rhombohedral ordered In0.25Al0.75P0.5Sb0.5 [R3m, no. 160] (+1.5% biaxial strain parallel to (0001)) was studied in HSE06, where its length of lattice vector a equals 4.256 Å, its lattice parameter c equals 40.71 Å, its crystal density equals 3.911 g/cm3, its average nearest-neighbour interatomic distance equals 2.494 Å, its smallest first-neighbour distance of aluminum equals 2.359 Å and its distance from Al to its farthest first-shell neighbor equals 2.658 Å. NaScH4 [Cmcm] was studied in optB88-vdW, where its electron effective mass equals 1.15 m_e.